We ran LDA on polar orthorhombic (Pca21) ZrO2 with uncompensated vacancies on 1.56% of the O sites (clamped to the polar phase's (001) plane at 0% biaxial strain, in its own lowest orientation, Zr32O63 cell) (remark: not checked against measurements) and found that its film energy relative to the polar orthorhombic phase (Pca2_1) film is 0.0 meV per formula unit.
We ran r²SCAN on a substitutional silver dopant (Ag<sub>C</sub>) in C in Fd-3m (net spin 2 μB at charge +1 and 3 μB at charge 0) (remark: the spin is unsure; such energies were too low in their lab check) and found that its vertical emission energy for radiative electron capture at charge state +1 is 3.14 eV, its vertical optical ionization energy, electron to the conduction band, initial charge state 0 is 3.43 eV, its E<sub>em</sub> for hole capture at q = 0 (vertical, if radiative) is 0.93 eV and its vertical photoionization energy for hole emission from charge state +1 is 1.21 eV.
When a vacuum-separated ZrO<sub>2</sub> (111) slab containing 6 cation layers and constructed from the monoclinic structure (space group P21/c) (bare, doped with 1 Sr for Zr and 1 O vacancy per 49 Å² cell, dopants in the middle layers) is calculated with r2SCAN+rVV10 (remark: not checked against measurements; the k-mesh can miss a band edge), the ionization energy of the surface with the higher vacuum level is 7.09 eV, the ionisation energy I measured to the lower of the slab's two vacuum levels is 6.78 eV, the EA (higher-vacuum-level surface) is 3.18 eV, the electron affinity χ at the face with the lower vacuum level is 2.87 eV and the computed bandgap (counting any surface states) is 3.9 eV.
When an O atom (neighbours Ga at 1.89 Å (which has 4 O), Ga at 1.92 Å (4 O), Ga at 1.94 Å (4 O)) in amorphous indium-gallium oxide (1:5 In:Ga) (defect-free, quenched sample 4, 1 eV broadening, energy scale calibrated to ZnO's measured peak) is calculated with r2SCAN with a full core hole (remark: not checked against measurements; a learned potential made the glass), the cross section at the 1st of 3 maxima in the O K-edge NEXAFS spectrum is 1.44 Mb, the peak absorption cross section at the oxygen K edge (2nd peak out of 3) is 0.85 Mb and the O K-edge XANES intensity at the top of peak 3 of 3 (as a cross section) is 0.43 Mb.
We ran r2SCAN on HSE06 geometries on a defect pair of carbon incorporated on the oxygen sublattice and hafnium incorporated on the zirconium sublattice (C<sub>O</sub>–Hf<sub>Zr</sub>) in monoclinic ZrO<sub>2</sub> in P2<sub>1</sub>/c (charge +1, spin 1/2, on the O site with 3 Zr at a mean 2.09 Å, about C1 symmetry) and found that its summed spin population Σρ(C) is 0.70 electrons, its summed spin population Σρ(Hf) is 0.01 electrons, its summed spin population Σρ(O) is 0.22 electrons and its summed spin population Σρ(Zr) is 0.06 electrons.
When the entrance-channel complex of the gas-phase HfCl<sub>4</sub> + CH<sub>3</sub>SH → Hf(CH<sub>3</sub>S)Cl<sub>3</sub> + HCl protolysis (singlet) is calculated with ωB97X-D3(BJ), the H-Cl bond distance (bond that forms during the reaction) is 3.31 Å and the Mayer bond order of the H–Cl bond formed in the reaction is 0.00.
When H_i near the SiO<sub>2</sub>/Si-strained Si<sub>0.75</sub>Ge<sub>0.25</sub>(001) interface (0.9 Å into the amorphous SiO2 from interface 2, bonded to 1 O at charge +1, bonded to 1 Si at charge -1) is calculated with HSE (remark: one site in one model), the net spin moment of the cell at charge +1 is 0.00 μ_B, the distance from the H atom to its nearest bonded neighbor, O, in the +1 charge state is 0.972 Å and the IAO atomic charge of H for the defect in charge state +1 is 0.44 e.
When chromium incorporated on the silicon sublattice (Cr<sub>Si</sub>) in Si<sub>2</sub>CN<sub>4</sub> in Aea2 is calculated with r²SCAN, the on-site magnetic moment of Cr in the 0 charge state, integrated over the PAW sphere is 1.76 μ_B, the on-site magnetic moment of Cr in the -1 charge state, integrated over the PAW sphere is 2.55 μ_B and the on-site magnetic moment of Cr in the -2 charge state, integrated over the PAW sphere is 3.19 μ_B.
When nitrogen incorporated on the oxygen sublattice (N<sub>O</sub>) in cubic In<sub>2</sub>O<sub>3</sub> (net spin 0 μB at charge +5 and 1 μB at charge +4) is calculated with HISS (remark: it has rearranged away from the named sites; an unsure charge correction; the same atoms are lower as another defect; the host also self-traps holes; such values missed their lab check), the vertical photoionization energy for hole emission from charge state +5 is 2.13 eV.
We ran RPBE on Ru diffusion along the Σ7 (321)[-111] symmetric tilt grain boundary in fcc Ir (remark: the same calculation in r2SCAN missed its lab check; not relaxed in its magnetic state) and found that its minimum activation energy over directions, referenced to bulk diffusion is -1.56 eV and its Q<sub>gb</sub> − Q<sub>v</sub> + E<sub>seg</sub> (minimum over directions, E<sub>seg</sub> < 0 for segregation) is -1.58 eV.
When aniline adsorbed on GaN(10-10), with one OH on each top Ga and one H on each top N (coverage 1.01 per nm², intact) is calculated with rev-vdW-DF2//r2SCAN+rVV10 (remark: not checked against measurements), the binding energy to the surface (negative if bound) is -0.70 eV.
When a defect pair of a fluorine interstitial and a copper vacancy defect (F<sub>i</sub>–Vac<sub>Cu</sub>) in Al<sub>2</sub>Cu in I4/mcm (in a hole beside the vacant site) is calculated with r²SCAN (remark: another form has nearly the same energy), the defect relaxation volume (192-site supercell) is 7.2 Å^3, the separation between the defect atom and its nearest Al neighbour is 1.77 Å and the distance from the F defect atom to the center of the vacant site is 3.21 Å.
We ran r2SCAN+rVV10//rev-vdW-DF2 on the reaction MoH(Cp)* → Mo(Cp)* + H* on Si-terminated Mo5Si3(110) (remark: the same calculation in rev-vdW-DF2 missed its lab check) and found that its activation energy (E<sub>a</sub>) relative to the adsorbed reactant state is 0.06 eV.
We ran rev-vdW-DF2 on CH surface species on a Ni<sub>2</sub>Al<sub>3</sub>(10-11) slab with aluminum termination and found that its net QTAIM charge on the adsorbate is -2.29 e, its work function change upon adsorption at one adsorbate per 1.21 nm² is -0.11 eV and its top harmonic vibrational frequency of the adsorbed species is 2957 1/cm.
When a defect pair of nitrogen incorporated on the oxygen sublattice and an aluminum vacancy defect (N<sub>O</sub>–Vac<sub>Al</sub>) in theta-Al<sub>2</sub>O<sub>3</sub> (charge +4, at a 3-fold site of O, Cs symmetry, local vibrational mode: the 2nd highest of 3) is calculated with r²SCAN (remark: its lab check passed, but had no case like this; the structure may be metastable in r2SCAN), the vibrational frequency in the harmonic approximation is 1427 1/cm, the harmonic vibrational frequency (100-site supercell, single k-point) is 1419 1/cm and the ν̃_harm (¹⁴N → ¹⁵N at the defect's N) is 1393 1/cm.
When the elementary step Ta(CH<sub>3</sub>)<sub>2</sub>(NH)Cl(ad) → Ta(CH<sub>3</sub>)<sub>2</sub>Cl(ad) + NH(ad) on ε-TaN(10-11) terminated by N atoms is calculated with rev-vdW-DF2, the stretched Ta-N bond length in the TS geometry (bond breaking) is 2.60 Å, the ν<sub>imag</sub> of the transition state (magnitude, slab frozen) is 203 1/cm, the net charge on the adsorbate at the saddle point (Bader partitioning) is -0.69 e and the ZPE correction to the forward barrier is -0.03 eV.
We ran r2SCAN + transition-state theory with a kT/h prefactor on vacant O site near the junction of GeO<sub>2</sub> with the (001) surface of Ge (2.1 Å into the amorphous GeO2 from interface 1, total charge 0, reaction: Ge-Ge + HF → Ge-F + H-Ge) (remark: one path at one site in one model; the reactants have a lower arrangement; not checked against measurements) and found that its log10 k<sub>f</sub> (k<sub>f</sub> in s⁻¹, ZPE-corrected) at 125 °C is -10.6 and its log10 k<sub>f</sub> (k<sub>f</sub> in s⁻¹, ZPE-corrected) at 400 °C is -0.7.
When an unsupported 8-cation-layer (011) slab cleaved from ferroelectric o-Hf<sub>0.5</sub>Zr<sub>0.5</sub>O<sub>2</sub> (Pca21) (polar axis c, Hf and Zr in alternate planes, at +1.5% biaxial strain, bare) is calculated with one-shot HSE06 on r2SCAN+rVV10 orbitals and geometries (remark: not checked against measurements), the excess energy of the equally strained parent bulk over the zero-strain bulk monoclinic polymorph (P21/c) is 82.8 meV per cation.
We ran ωB97X-D3(BJ) on the reaction of GeCl<sub>4</sub> with (CH<sub>3</sub>)<sub>3</sub>CNH<sub>2</sub> to form GeCl<sub>3</sub>NHC(CH<sub>3</sub>)<sub>3</sub> and HCl in the gas phase and found that its ΔS‡ (298 K, 1 bar, singlet path, vs. separated reactants) is -174.4 J/(mol K) and its ZPE contribution to ΔH‡ relative to the separated reactants on the singlet surface is 1.5 kJ/mol.
When perovskite SrTiO<sub>3</sub> with 4 Sr replaced by Pb in a supercell of 8 formula units (one quasi-random cell, stress-free, space group P42mc, pseudocubic axes a ≤ b ≤ c) is calculated with GGA-PBEsol (remark: the same calculation in r2SCAN+rVV10 missed its lab check; the cell is polar, so this may be a frozen ferroelectric's response; omits the quantum motion that keeps real SrTiO3 non-polar), the a-axis soft-mode frequency is 78 1/cm, the soft-mode frequency along the b axis is 78 1/cm, the wavenumber of the soft transverse optical phonon polarised along c is 113 1/cm, the relative weight of the soft mode in the phonon part of the permittivity (E ∥ a) is 0.22, the soft-mode fraction of the ionic dielectric constant along b is 0.22 and the relative contribution of the soft mode to the lattice dielectric constant along c is 0.10.
When an In atom (bonded to 4 O; 3.77 Å from the defect) at interstitial H (charge +1; as a hydroxyl; nearest metals Zn at 2.3 Å, In at 2.4 Å, In at 2.4 Å, In at 2.6 Å and In at 3.7 Å) in amorphous indium-zinc oxide (5:1 In:Zn) is calculated with LAK on r2SCAN geometries (remark: such values missed their lab check, which had only other elements; a learned potential made the glass), the quadrupole coupling constant C_Q of ¹¹⁵In is 182 MHz.
When gaseous SiCl(OSiH3) (name: chloro(siloxo)silicon) is calculated with binary-encounter-Bethe (BEB) theory on Hartree-Fock orbitals with an ωB97M-V threshold (remark: this method missed its lab check), the peak electron-impact TICS is 11.2 Å².
We ran GGA-PBEsol on the antimony impurity atom on the (111) facet of Cu in Fm-3m (unreconstructed, with the A step (close-packed, with a square microfacet), on the vicinal (557) surface with terraces 12.4 Å wide, one Sb per 7.6 Å of step, with Sb attached to the step as an adatom) (remark: converged only to about 0.04 eV) and found that its work function change relative to the clean surface is 0.05 eV.
When the band of the antisymmetric N-C stretch of CH3 bonded to N (3 modes per cell) at the reacting site after the step O-H* + Hf(NMe2)4 → O-Hf(NMe2)3* + HNMe2 on Si<sub>0.5</sub>Ge<sub>0.5</sub>(100), with OH on each dimer's Si and H on its Ge, on alternate sides of the row (1.2 nm² cell) is calculated with GGA-PBEsol (remark: one random arrangement of the alloy; the product may have lower forms), the avg. bond length (stretching bonds) is 1.444 Å.